First-principles data

We ran r2SCAN with semicore states on a Zn atom (bonded to 4 O at 1.93 to 2.05 Å) in a-InGaZnO4 (quenched, defect-free, sample ID 7) (remark: such values missed their lab check; a learned potential made the glass) and found that its ⁶⁷Zn quadrupolar coupling constant C_Q is 30.0 MHz.
We ran LAK on r2SCAN geometries on a Zn atom (bonded to 4 O at 1.95 to 2.04 Å) in a-InZnO (In:Zn = 1:1) (quenched, defect-free, sample ID 3) (remark: such values missed their lab check; a learned potential made the glass) and found that its ⁶⁷Zn quadrupolar coupling constant C_Q is 17.1 MHz.